DFT results

[LAK on r²SCAN geometries] amorphous InGaZnO4 (a-InGaZnO4), Zn atom (bonded to 4 O; 3.27 Å from the defect) at interstitial H (charge +1; as a hydroxyl; nearest metals In at 2.6 Å, Ga at 2.7 Å, Zn at 2.7 Å, Zn at 2.8 Å and Ga at 3.0 Å) (remark: such values missed their lab check; a learned potential made the glass): ⁶⁷Zn quadrupolar coupling constant C_Q = 15.9 MHz